## NbTaPbBaO6 in F-43m
MACE-MPA-0 (machine-learned potential) results
G_Hill: 58.65 GPa
E_VRH: 157.4 GPa
elastic constant C11: 275.9 GPa
elastic constant C12: 110.8 GPa
elastic constant C44: 46.54 GPa
polycrystalline Poisson's ratio ν (Hill average): 0.342